Computed values

Compound & Symmetry & Functional & net magnetic moment μ [μB per atom] \\
\hline
MoO2 & Pnma, orthorhombic & r²SCAN & 0.0 \\